Task: estimate the DFT-r2SCAN result for a (10-10)-oriented LiMgNiZn3 surface [P6_3mc].
Answer: molecular H2 adsorption energy (DFT, r2SCAN) -0.05 eV

Q: What does DFT-HSE06 give for Zr2SnO5 [Pca2_1]?
A: The formation enthalpy is -3.0 eV per atom.

Q: What does DFT-r2SCAN give for Fe3Ni4 [I4/mmm]?
A: The formation enthalpy is 0.0 eV per atom.

Q: What does DFT-r2SCAN give for ordered Hf0.5Zr0.5O2 [P-4m2]?
A: The computed E_gap is 4.8 eV.

Q: What does r2SCANh give for Ca7Ta16PoO48 [Fmm2]?
A: The magnetization M is 0.0 μB/atom.

Task: estimate the DFT-r2SCAN result for LaTa2O6 [R32].
Answer: magnetization M 0.0 μB/atom

Q: What does DFT-r2SCAN give for InTa4S8 [R3m] (remark: the magnetic order is undecided)?
A: The magnetization M is 0.1 μB/atom.

Task: estimate the DFT-r2SCAN result for a (101)-oriented Rb2CaSiO4 surface [I-4] (remark: may be polar).
Answer: γ_surf 0.7 J m-2

Task: estimate the DFT-r2SCAN result for Pd5AuGe [P4/mmm].
Answer: magnetization M 0.0 μB/atom

Q: What does DFT-r2SCAN give for Zr4CoGa [P4/mcc]?
A: The ρ is 7.02 g/cc, the energy relative to competing phases is 51 meV/atom, the cohesive energy E_c is 5.37 eV per atom and the D(E_F) is 1.02 per eV per atom.

Q: What does r2SCAN+U give for Li6BaHf2Ti6O20 [R-3]?
A: The magnetization M is 0.0 μB/atom.

Q: What does r2SCAN+rVV10 give for Cs5BiTaO3 [Cmc2_1] (without spin polarization)?
A: The V/N is 40 Å^3/atom.

Task: estimate the DFT-r2SCAN result for Ba2Mg4Ge3 [P-62m].
Answer: bulk modulus B 43 GPa

Q: What does DFT-r2SCAN give for Sc6Sn2B [Fm-3m]?
A: The formation enthalpy is -0.6 eV per atom.

Task: estimate the DFT-r2SCAN result for YPd5Ag2Hg2 [Cmmm].
Answer: magnetization M 0.0 μB/atom

Q: What does DFT-r2SCAN give for the (40-1) surface of Sc5Hf6N12 [C2/m] (slab: large)?
A: The E_ad of H using r²SCAN is -0.41 eV.

Task: estimate the DFT-r2SCAN result for a (211)-oriented Tm2InSi2 surface [P4/mbm].
Answer: γ_surf 1.1 J m-2

Q: What does r2SCAN+rVV10, against HSE06's band edges give for arsenic incorporated on the selenium sublattice (As_Se) in ordered AgInSe1.5S0.5 [C2]?
A: The deepest defect energy level (above the VBM or below the CBM, whichever is closer) is 0.45 eV, the acceptor ionisation energy (E_A − E_V) is 0.72 eV, the classical carrier capture barrier ΔE_b is 0.47 eV and the peak position of the acceptor luminescence band is 0.55 eV.

Q: What does DFT-r2SCAN give for MnIrTe [F-43m]?
A: The FM stabilisation energy against the most favourable competing order is 19 meV per magnetic atom.

Task: estimate the a learned potential, harmonic, on a structure that the potential relaxed and DFT didn't result for Ag5Hg2In5(SO4)12 [P2/m].
Answer: lowest Γ-point optical phonon frequency from a machine-learned potential (negative if imaginary) 26 cm⁻¹, highest Γ-point phonon frequency without LO-TO splitting (machine-learning potential) 1304 cm⁻¹, lowest vibrational wavenumber among modes that double the unit cell (machine-learned force field, negative when imaginary) 17 cm⁻¹, frequency of the most unstable phonon mode with a machine-learned interatomic potential (negative, or 0 if all modes are stable) 0 cm⁻¹, highest phonon frequency from a machine-learned interatomic potential 1317 cm⁻¹ and average phonon frequency from a machine-learning interatomic potential 481 cm⁻¹

Task: estimate the r2SCAN+rVV10 result for Ba2PaSb3 [C2/m].
Answer: bulk modulus B 44 GPa

Q: What does DFT-r2SCAN give for a (100)-oriented NaAlGeO4 surface [I-4]?
A: The molecular CH4 adsorption energy (DFT, r2SCAN) is -0.25 eV.

Q: What does a search for surface states (r2SCAN) give for TlGaTe2 (thallium gallium telluride) [C2] (face: (0 0 1), atoms: as cut)?
A: The computed total in-gap energy width of surface states is 0.00 eV, the computed intrusion of filled surface bands into the bulk gap is 0.00 eV and the computed in-gap extent of unoccupied surface states below the bulk CBM is 0.00 eV.

Task: estimate the r2SCAN+rVV10 result for Rb2ZnSiSe4 [I-42m].
Answer: ρ 4.43 g/cc, energy relative to competing phases 24 meV/atom and cohesive energy E_c 3.40 eV per atom